Task: estimate the PBEsol on HSE06 geometries result for the Hf–N complex (Hf$_\text{Zr}$–N$_\text{O}$) in monoclinic ZrO$_2$ (P2$_1$/c) (charge +2, spin 1/2, on the O site with 3 Zr at a mean 2.09 Å, about C1 symmetry, nucleus: O with 1 N at 1.38 Å and 3 Zr at 2.29 to 2.31 Å, 1.38 Å from the atom with the most spin).
Answer: isotropic part of the ¹⁷O hyperfine tensor -6.40 MHz, anisotropic ¹⁷O hyperfine coupling constant b (A∥ = a + 2b) -24.2 MHz, ¹⁷O quadrupolar coupling constant C$_Q$ -10.5 MHz and Voronoi atomic spin population ρ 0.142 electrons

Q: What does LAK on r²SCAN geometries give for an O atom (bonded to 1 In, 2 Ga and 1 Zn; 3.93 Å from the defect) at interstitial H (charge -1; as a hydroxyl; nearest metals Ga at 2.3 Å, Ga at 2.4 Å, In at 2.7 Å, In at 2.8 Å and In at 3.0 Å) in amorphous In-Ga-Zn-O (In:Ga:Zn = 2:3:1) (remark: such values missed their lab check; a learned potential made the glass; metals trap two of the electrons, and in HSE06 such forms are almost never as stable as charge +1; includes a lasting rearrangement of the glass)?
A: The electric quadrupole coupling constant C_Q of the O-17 nucleus is 2.09 MHz.

Q: What does HSE06 on r²SCAN geometries give for 3C-SiC (F-43m) with Zn on 3.12% of the C sites (1.5×10²¹ cm⁻³) (periodic array of neutral dopants, at the undoped r2SCAN lattice, no spin-orbit coupling) (remark: not checked against measurements; the valence band edge is ill-defined)?
A: The computed mean position of the lowest impurity band in the majority spin channel within the gap above E$_{VBM}$ is 0.87 eV, the computed bottom of the lowest in-gap impurity band (majority spin) above the VBM is 0.85 eV, the computed upper edge of the lowest majority-spin in-gap impurity band above the VBM is 1.51 eV, the electron occupancy of the lowest spin-up (majority) impurity band in the gap is 100 %, the localization on Zn of the lowest majority-spin impurity band in the gap is 29 % and the share of the lowest majority-spin impurity band in the gap residing on Zn's neighboring atoms is 31 %.

Q: What does HSE06 give for defect complex of an oxygen vacancy and an added selenium atom near the a-SiO$_2$/a-InGaZnO$_4$ heterointerface (1.3 Å from interface 1 on the amorphous InGaZnO$_4$ side) (remark: one site in one model; a lower structure may be missing; the passivant doesn't stay bonded at the defect; includes a wider rearrangement of the stack; an unsure charge correction; not checked against measurements)?
A: The energy required to remove the Se atom to a free atom, with the Fermi level at the VBM of amorphous InGaZnO$_4$ is 8.27 eV and the binding energy E$_b$ referenced to an isolated Se atom, positive for a bound state, for the Fermi level at the middle of the amorphous InGaZnO$_4$ band gap is 3.02 eV.

Task: estimate the r²SCAN molecular dynamics result for the recoil ejection of HfF from the surface of rearranged form of bare monoclinic HfO2(001), then modified (O replaced by 2 F: 0.9 per nm²) (kick along the outward normal to the group HfF as a whole with ligands that it shared with its neighbours, which has 6 Hf-O and 1 F-Hf bonds to the surface and whose Hf lies 1.42 Å below the highest atom, 1.06 nm² cell at 0 K, one trajectory after a recoil of 23.85 eV, the departing fragment being the kicked atoms with any ligands that hung on them, less any that have broken away).
Answer: retarding force on the leaving fragment at 315.27 fs -0.74 eV/Å

Q: What does HSE06 give for an O interstitial (O$_\text{i}$) in beta-Ga$_2$O$_3$ (spin state with total moment 0 μB for defect charge 0 and 1 μB for defect charge -1, metastable form of the defect at charge 0) (remark: one charge is never the lowest (negative U); one vibration describes it poorly; from an extrapolated curve; such values missed their lab check)?
A: The Huang–Rhys S of the final charge state -1 after a vertical transition at the geometry of charge state 0 is 130.

Task: estimate the r²SCAN+rVV10 result for a surface Zn atom (bonded to 3 O, and to Cl of the adsorbate; 1.3 Å below the adsorbate-free surface's top heavy atom; one of 2 alike) beside reacted TaCl5 (split into Cl4Ta (on O and Zn) and Cl (on Zn)) on (0001) face of wurtzite-structure ZnO after hydroxylation, carrying 5.6 OH bridges per nm² (surface coverage 0.92 nm⁻²) (remark: the slab has an unscreened polarization field; other products may be lower).
Answer: shortest Zn–O bond 1.95 Å, longest Zn–O bond length 1.98 Å and d(Zn–Cl_ads) 2.32 Å

Task: estimate the harmonic transition-state theory on RPBE//rev-vdW-DF2 result for Ir(CH$_2$CHCH$_2$)$_3$* + O* → Ir(CH$_2$CHCH$_2$)$_2$(CH$_2$CCH$_2$)* + OH* on Ir(211) (7.7 O/nm² precoverage) (slab cell with a surface area of 1.82 nm²) (remark: the surface itself rearranges; the layer rearranges into a higher form than its reference, and a lower one may exist; may be too fast, as any rise to the separated fragments isn't counted).
Answer: common logarithm of the rate constant of the forward reaction in s⁻¹ per site, at 200 °C and unit coverages -18.1, common logarithm of the rate constant of the forward reaction in s⁻¹ per site, at 300 °C and unit coverages -13.1 and common logarithm of the rate constant of the forward reaction in s⁻¹ per site, at 400 °C and unit coverages -9.5

Task: estimate the PBEsol result for ZrN (Fm$\bar{3}$m) (under [100] uniaxial compressive stress) (remark: past the first instability in r2SCAN).
Answer: σ$_{true}$ (compression positive) at compressive strain ε = 26% 346.0 GPa

Task: estimate the DD-RSH-CAM result for Hf-site Fe (Fe$_\text{Hf}$) in ordered Hf$_{0.5}$Zr$_{0.5}$O$_2$ (P$\bar{1}$) (ordered alloy) (remark: less sure for a partly filled d or f shell; this method missed its lab check).
Answer: acceptor ionization energy (0/1-) 1.53 eV, trap depth E$_c$ − E$_t$ (0/1-) 5.00 eV, trap level E$_t$ − E$_v$ (1-/2-) 4.46 eV and trap depth E$_c$ − E$_t$ (1-/2-) 2.07 eV

Task: estimate the DD-PBE0 on HSE06 geometries result for the Ca–Zn complex (Ca$_\text{Ga}$–Zn$_\text{Ga}$) in wurtzite GaN (charge -1, spin 1/2, about Cs symmetry, nucleus: Ca with 4 N at 2.21 to 2.26 Å, part of the defect, 2.23 Å from the atom with the most spin).
Answer: ⁴³Ca nuclear quadrupole coupling constant -2.49 MHz and Voronoi atomic spin population ρ 0.041 electrons

Q: What does RPBE on rescaled rev-vdW-DF2 geometries give for outward diffusion of B at the Rh(110) surface (1.6 B atoms/nm², from its most stable site 2.15 to 4.3 Å deep to that up to 2.15 Å deep) (remark: not checked against measurements)?
A: The E$_a$ (overall, without ZPE) is 1.76 eV.